DFT (PBEsol) predicts that a (010) film of Mn₂GeO₄ (about 14 Å thick, with Co for the outermost Mn) has an average nearest-neighbour interatomic distance of 1.928 Å, a thickness between the outermost atoms of 12.15 Å and a minimum distance d_min from a substitution site to any atom in the rest of the slab of 1.873 Å.